Calculated properties

Mg-Sc-Ru compound MgSc2Ru [P4/mmm] / HSE / density of electronic states g(E) within roughly 0.2 eV on either side of the Fermi level 0.285 states/eV per atom / ⟨vF⟩ 5.057 10⁵ m/s